Calculated properties

## triclinic Cr3FeS6 (P-1), element: Fe
r2SCAN+U+V (U and V by linear response) results
maximum local magnetic moment (r2SCAN+U+V): 3.78 μ_B

## monoclinic CrGa2S2Cl2 (Cm), element: Cr
r2SCAN+U+V (U and V by linear response) results
maximum local magnetic moment (r2SCAN+U+V): 3.52 μ_B

## orthorhombic MnCoSi2N4 (P2221), element: Mn
r2SCAN+U+V (U and V by linear response) results
maximum local magnetic moment (r2SCAN+U+V): 4.04 μ_B

## RbCuCoF6 (C2/c), element: Co
r2SCAN+U+V (U and V by linear response) results
maximum local magnetic moment (r2SCAN+U+V): 3.12 μ_B

## monoclinic NiCuBr4 (Pc), element: Cu
r2SCAN+U+V (U and V by linear response) results
maximum local magnetic moment (r2SCAN+U+V): 1.71 μ_B

## orthorhombic MnBa2IF5 (Immm), element: Mn
r2SCAN+U+V (U and V by linear response) results
maximum local magnetic moment (r2SCAN+U+V): 4.28 μ_B

## trigonal WVRbBr6 (P3m1), element: W
r2SCAN+U+V (U and V by linear response) results
maximum local magnetic moment (r2SCAN+U+V): 2.60 μ_B

## Cs2BeMn2Se4 (P42/nnm), element: Mn
r2SCAN+U+V (U and V by linear response) results
maximum local magnetic moment (r2SCAN+U+V): 4.42 μ_B

## orthorhombic CrMnCl4 (Fdd2), element: Cr
r2SCAN+U+V (U and V by linear response) results
maximum local magnetic moment (r2SCAN+U+V): 4.54 μ_B

## tetragonal VLiN2F4 (I-4), element: V
r2SCAN+U+V (U and V by linear response) results
maximum local magnetic moment (r2SCAN+U+V): 1.41 μ_B